Calculated properties

[PBEsol] BaBeSnO4 (Cm): electron effective mass = 0.45 m_e
[PBEsol] cesium zirconium bromide (P-3m1) (remark: doubtful): electron effective mass = 1.76 m_e
[r2SCAN] Ti2HgCl4 (C2/m) (remark: doubtful): electron effective mass = 1.51 m_e
[TASK] GaAl3P3Sb (Amm2) (remark: doubtful): electron effective mass = 0.26 m_e
[PBEsol] SrCa2TeSe2 (Cm) (remark: doubtful: it relaxed to a cell whose proportions differ from the given one's by over 8%): electron effective mass = 0.36 m_e
[r²SCAN+D3(BJ)-ATM] BaSrLa4Cd2O10 (I422): electron effective mass = 0.98 m_e
[r2SCAN] NaBiSSe (R3m): electron effective mass = 0.23 m_e
[r²SCAN+rVV10] Mg3Cd2HgS6 (P3m1): electron effective mass = 0.22 m_e
[r²SCAN-L] B2Al2PSb2As (C2): electron effective mass = 0.22 m_e
[LDA] NaCaTeI (R3m): electron effective mass = 0.24 m_e
[PBEsol] MgSnAsP (I212121): electron effective mass = 0.09 m_e
[PBEsol] Rb2HfFBr5 (I4mm) (remark: doubtful): electron effective mass = 1.31 m_e
[rVV10] Zr2TiS3H3Br3 (Cm): electron effective mass = 1.44 m_e
[LDA] AgGa2PSe2 (I-4m2) (remark: doubtful: the gap is so narrow that the bands may be inverted): electron effective mass = 0.05 m_e
[PBEsol] CsSrGaCl6 (P312): electron effective mass = 0.85 m_e
[HSE06] CdHg3SSeTe2 (Amm2) (remark: doubtful: the gap is so narrow that the bands may be inverted): electron effective mass = 0.02 m_e
[BEEF-vdW] NaAcSeTe (R3m): electron effective mass = 0.53 m_e
[mBEEF] Rb2HgSe (Fm-3m) (remark: doubtful): electron effective mass = 0.44 m_e
[SOGGA] SrGe2Br6 (C2/m): electron effective mass = 0.60 m_e
[TM] Sr3PbTe4 (P4/mmm): electron effective mass = 0.18 m_e
[r²SCAN-L] BaSiSe3 (C2/m): electron effective mass = 0.78 m_e
[PBEsol] MgHg2ZnS4 (R3m): electron effective mass = 0.08 m_e
[HLE16] CsBeAs (P-6m2): electron effective mass = 0.44 m_e
[r2SCAN] Cd6SnO8 (Fm-3m): electron effective mass = 0.19 m_e